## Pd₁₄SnTi (P4/mmm, No. 123)
GGA-PBEsol results
electronic DOS in a window of about ±0.4 eV centered on the Fermi energy: 1.016 states/eV per atom

## (100)-oriented MnPt₂Sc surface (I4/mmm, No. 139), film thickness 4.1 Å
GGA-PBEsol results
electronic DOS in a window of about ±0.2 eV centered on the Fermi energy: 0.615 states/eV per atom
spin polarization P close to the Fermi level: -11.00 %
maximum atom-resolved spin moment: 4.077 μB